- InAl8 (I4/mmm): r²SCAN (remark: doubtful) electronic density of states near the Fermi level (within about 0.4 eV) 0.417 states/eV per atom
- AgGaSTe (I212121): AM05 calculated E_gap 0.62 eV